{"formula": "cubic BAs (boron arsenide)", "sg": "F4̄3m, #216", "case": "beryllium interstitial at the As-core 90-degree Shockley partial, Burgers vector 1/6⟨112⟩, line along ⟨110⟩, glide plane (111), core structure: glide set, with the double-period reconstruction, one defect per 13.5 Å of line", "xc": "HSE06 on r2SCAN geometries", "remark": "the same calculation in r2SCAN missed its lab check in Si; the core shifts or is rebuilt, so it depends on the defects' spacing; includes the potential of a charged line, which depends on the cell", "segregation energy to the dislocation with EF at VBM + 0.13 eV, sign chosen so that positive means attraction [eV]": 0.89, "segregation energy to the dislocation with EF at VBM + 0.89 eV, sign chosen so that positive means attraction [eV]": 3.93}
{"formula": "isolated H adatom on the bare ZrN(100) surface", "xc": "r2SCAN+rVV10", "remark": "the program warned about an electronic state", "d_min(adatom–Zr) at the saddle point of the lowest-energy hopping path [Å]": 2.13, "Δz from the clean surface's topmost atom, at the saddle point of the hop with the lowest activation energy [Å]": 1.61, "Bader charge at the saddle point of the lowest-barrier hop [e]": -0.63, "absolute Hirshfeld spin moment of the adatom at the saddle point of the easiest hop [μ_B]": 0.00}
{"formula": "clean Ru(0001) surface", "case": "C atom (bonded to 2 H and 2 C, and to Ru of the surface) of intact adsorbed CpH, adsorbed at a surface density of 0.99 × 10¹⁴ per cm²", "xc": "r2SCAN ΔSCF on r2SCAN+rVV10 geometries", "remark": "not checked against measurements", "core-level C 1s binding-energy shift (relative to C bonded to 2 H and 2 C in gaseous CpH, after adding the adsorbate-free surface's work function) [eV]": -1.11, "initial-state part of the C 1s shift (relative to C bonded to 2 H and 2 C in gaseous CpH, after adding the adsorbate-free surface's work function) [eV]": 1.90, "final-state (screening) part of the C 1s shift (relative to C bonded to 2 H and 2 C in gaseous CpH, after adding the adsorbate-free surface's work function) [eV]": -3.01}
{"formula": "the reaction CH3NCH* → CH3N* + CH* on Al/Cu-terminated θ-CuAl2(101)", "xc": "optB88-vdW//rev-vdW-DF2", "remark": "not checked against measurements", "reaction energy for separately adsorbed reactants and products [eV]": -0.30}
{"formula": "zircon-type ZrSiO₄", "case": "substitutional Cu impurity at the Si site", "xc": "G0W0 from r2SCAN + r2SCAN relaxation energies", "remark": "less sure for a partly filled d or f shell; the host's gap may be too narrow; not converged with the cell's size; not checked against measurements", "ε(2−/3−) − Ev [eV]": 6.05}
{"formula": "an α-In2Se3-type monolayer of Ga2Se2Te (Se-Ga-Te-Ga-Se from the bottom)", "case": "relaxed from a polar start, fourfold metal below and sixfold above", "xc": "r2SCAN+rVV10", "remark": "the polar form is unstable; another form is lower than the polar one", "unit-cell parameter [Å]": 3.861}
{"formula": "amorphous Ga-Zn oxide (Ga:Zn = 5:1)", "case": "O atom (bonded to 2 Ga and 1 Zn; 3.14 Å from the defect) at interstitial H (charge -1; as a hydroxyl; nearest metals Ga at 2.4 Å, Ga at 2.5 Å, Ga at 2.5 Å, Ga at 2.6 Å and Zn at 2.6 Å)", "xc": "HSE06 on r2SCAN geometries", "remark": "such values missed their lab check; a learned potential made the glass; metals trap two of the electrons; includes a lasting rearrangement of the glass", "C_Q(¹⁷O) [MHz]": 6.19}
{"formula": "Al₂O₃/Al₀.₂₅Ga₀.₇₅N(0001) stack", "case": "added F atom (bonded to 1 Al at 1.91 Å; 1.4 Å into the Al0.25Ga0.75N from the interface at the Ga face (0001) of Al0.25Ga0.75N) at an N vacancy with added F (charge +2; 1.4 Å into the Al0.25Ga0.75N from the interface at the Ga face (0001) of Al0.25Ga0.75N) in a stack", "xc": "HSE06 ΔSCF", "remark": "atoms' shifts narrowly missed their lab check; one small model of the interface; the glass has partly ordered", "F 1s BE referenced to the Al₀.₂₅Ga₀.₇₅N VBM (calibrated to a single experimental peak) [eV]": 685.46}
{"formula": "β-gallium oxide", "sg": "C2/m, #12", "case": "substitutional Ti impurity at the Ga site paired with a substitutional Ge impurity at the Ga site, charge +1, spin 1/2, on the Ga site with 4 O at a mean 1.84 Å and the Ga site with 6 O at a mean 2.00 Å, about C1 symmetry, nucleus: Ge with 4 O at 1.75 to 1.77 Å, part of the defect, 3.34 Å from the atom with the most spin", "xc": "DD-PBE0 on HSE06 geometries", "remark": "rough, as it's sensitive to the k-mesh; the isotropic part lacks core polarization", "⁷³Ge Fermi contact hyperfine interaction [MHz]": -9.29, "⁷³Ge axial hyperfine parameter b (defined by A∥ = a + 2b) [MHz]": -0.26}
{"formula": "monoclinic hafnium oxide", "case": "O vacancy paired with a substitutional Ba impurity at the Hf site, charge -1, spin 1/2, on the O site with 3 Hf at a mean 2.08 Å, about C1 symmetry, nucleus: O with 3 Hf at 2.06 to 2.17 Å, 3.71 Å from the atom with the most spin", "xc": "HSE06", "local p-channel spin population (PAW-sphere projection) [electrons]": 0.004}
{"formula": "quartz (silica)", "sg": "P3₂21, #154", "case": "substitutional S impurity at the O site paired with a substitutional N impurity at the O site, charge 0, spin 1/2, about C1 symmetry, nucleus: S with 2 Si at 2.09 Å, part of the defect, 2.78 Å from the atom with the most spin", "xc": "HSE06", "remark": "the isotropic part lacks core polarization", "³³S A-tensor eigenvalue with the smallest absolute value [MHz]": 13.9, "³³S principal hyperfine coupling constant of intermediate magnitude [MHz]": 14.0, "³³S principal hyperfine coupling constant of largest magnitude [MHz]": 65.3}
{"formula": "the gas-phase dissociative electron attachment e⁻ + Pt(OH)(acac) → Pt(acac) + OH⁻", "case": "acac: acetylacetonato", "xc": "ωB97M-V//ωB97X-D3(BJ)", "remark": "not checked against measurements", "thermodynamic threshold energy at 0 K [eV]": 1.84}
{"formula": "6-coordinate surface site on α-AlF₃(011̄2)", "case": "reaction Al* + 3 F* + NH3(g) → Al vacancy + AlF2(NH2)(g) + HF(g) at a top Al atom (originally bonded to 6 F), A = 1.92 nm² per surface cell", "xc": "HSE06-D3(BJ)//r2SCAN+rVV10", "remark": "r2SCAN+rVV10 missed its lab check on which materials etch", "overall reaction energy per atom removed [eV]": 6.10}
{"formula": "C interstitial in an Ru(0001)/amorphous Al₂O₃/Ru(0001) stack", "case": "N = 10.5×10¹³ cm⁻², 1.1 Å from the electrode's outermost plane at interface 1", "xc": "HSE06", "remark": "one site in one model; its own relaxation would lower it; run without spin; not checked against measurements", "formation energy at the electrode's Fermi level (against graphite) [eV]": 0.25}
{"formula": "amorphous In-Ga-Zn oxide (In:Ga:Zn = 1:1:4)", "case": "Ga atom (bonded to 4 O; 3.23 Å from the defect) at interstitial H (charge -1; as a hydroxyl; nearest metals Zn at 2.5 Å, Zn at 2.5 Å, Zn at 2.5 Å, Zn at 2.8 Å and Ga at 3.2 Å)", "xc": "r2SCAN", "remark": "such values missed their lab check; a learned potential made the glass; it may ionize in a larger cell; metals trap two of the electrons, and in HSE06 such forms are almost never as stable as charge +1", "⁷¹Ga NMR quadrupolar coupling parameter C_Q [MHz]": 6.7, "asymmetry parameter of the nuclear quadrupole interaction": 0.79}
{"formula": "hydroxylated anatase TiO2(001), with 4.7 terminal OH per nm²", "case": "C atom (in C7H20NSi, which has no bond to the surface; bonded to 3 H and C; 2.3 Å above the adsorbate-free surface's top heavy atom) of reacted SiMe3(NEt2) (turned into C7H20NSi (with H from the slab, with no bond to the surface)), coverage 0.78 per nm²", "xc": "PBEsol ΔSCF on r2SCAN+rVV10 geometries", "remark": "not checked against measurements; the real surface's full reconstruction is left out; other products may be lower", "core-level C 1s binding-energy shift (relative to C bonded to 3 H and C in gaseous SiMe3(NEt2)) [eV]": 0.46}